With r²SCAN+rVV10, we obtain for dicarbonyl(cyclopentadienyl)cobalt adsorbed on clean W(110) surface (1.13 nm² cell) (remark: the adsorbed molecule has a nearly broken bond) a shortest distance from the molecule's C to the surface's W of 2.14 Å, a shortest distance from the molecule's Co to the surface's W of 2.57 Å, a shortest distance from the molecule's O to the surface's W of 2.10 Å, an elongation of the molecule's most stretched Co-C bond on adsorption of 110 % and a net Bader charge of the adsorbed molecule of -3.18 e.